monoclinic Nb2O5(111) on orthorhombic Ba2ZnSb2(010) | r2SCAN+rVV10 with HSE06 band edges | valence offset (film less substrate) -3.78 eV | conduction offset (film less substrate) -0.29 eV
rutile RuO2(100) deposited on L12 HfIr3(110) | r2SCAN+rVV10 | work of separation 3.08 J/m² | shortest distance across 2.01 Å | contact potential 1.66 eV
La dopant on the interfacial Co site of the CoSi2(110)/Si(110) contact, 0.8×10¹⁴ cm⁻² | DFT (r2SCAN) (remark: another sort of site lies lower; the contact is strongly strained; an idealized interface; this method failed its lab check) | segregation energy (from the interior of CoSi2) -2.02 eV
TiN(001)/ilmenite-structured ZnTiO3(10−14) | r2SCAN+rVV10 (remark: this method failed a lab check: a work of adhesion's change between two substrates) | work of separation 1.38 J/m² | work of adhesion (at most twice the metal's surface energy) 1.38 J/m² | contact angle 103 degrees
diamond(100) contacted by ScNiGa2 | DFT (r2SCAN) | interface energy 3.76 J/m²
cubic GaSb(110) on tetragonal InGaSb2(100) [zincblende (110)] | r2SCAN+rVV10 (remark: not checked against measurements) | valence offset (film less substrate) -0.08 eV | conduction offset (film less substrate) 0.36 eV
I4/mcm Zr2Si(101) on P63mc GaN(10-10) | r2SCAN+rVV10 with HSE06 band edges (remark: this method failed a lab check: a barrier's change between two metals on one substrate) | electron barrier 0.95 eV | hole barrier 2.25 eV
Br_i at the Ge/Si0.25Ge0.75(001) heterointerface, 1.59×10¹⁴ cm⁻² | DFT (r2SCAN) (remark: the alloy is an ordered stand-in) | energy relative to the main interface site (as an interstitial, in the interior of Si0.25Ge0.75) 0.14 eV | energy relative to the main interface site (as an interstitial, in the interface) 0.00 eV | energy relative to the main interface site (as an interstitial, in the interior of Ge) 1.70 eV
F-43m ZnSe(110) on F-43m AlP(110) | hybrid DFT (HSE06) | valence offset (film less substrate) -0.04 eV
AlGaAs2(110) contacted by V5Si3 | r2SCAN with HSE06 band edges (remark: this method failed its lab check) | electron barrier 0.65 eV | hole barrier 1.09 eV
hexagonal AlN(11-20) deposited on cubic Na2Se(111) | r2SCAN+rVV10 | work of separation 0.45 J/m² | shortest distance across 2.34 Å | interface dipole 1.35 eV
amorphous Pr0.9Ti0.1O0.94N0.4 on 4H-SiC | r2SCAN with hybrid band edges (remark: a learned potential made the glass; 4f levels left out) | hole barrier 0.497 eV
cubic TaC(100) deposited on rhombohedral LiRhO2(0001) | r2SCAN+rVV10 | shortest distance across 2.08 Å | interface dipole 1.50 eV
tetragonal LaOCl(001) deposited on cuprite Cu2O(110) | r2SCAN+rVV10 | work of separation 0.62 J/m² | shortest distance across 2.20 Å | interface dipole -0.90 eV
β-Ga2O3/β-(Al0.375Ga0.625)2O3, pseudomorphic on β-AlGaO3(010) | a dielectric-dependent hybrid+SOC (remark: this method failed a lab check: barrier for holes) | hole barrier from the first layer into the second -0.010 eV
crystalline Ti3AlN4 in contact with a-ZrO2, with 4.5 interfacial O atoms per nm² | DFT (r2SCAN) (remark: a learned potential made the glass) | work function of the parted electrode 5.865 eV